Simulation summary

compound; case; method; remark; ⁷⁵As isotropic hyperfine coupling constant a_iso [MHz]; ⁷⁵As dipolar hyperfine coupling A_dip (A∥ = A_iso + 2A_dip) [MHz]
ZB gallium monoarsenide; As monovacancy complexed with a Ga antisite on the As site, charge 0, spin 1/2, about C1 symmetry, nucleus: As with 4 Ga at 2.40 to 2.51 Å, 3.8 Å from the atom with the most spin; HSE06 hybrid DFT; "the isotropic part lacks core polarization; in a test radical the isotropic part was over 25% off the all-electron value"; 81.2; 19.4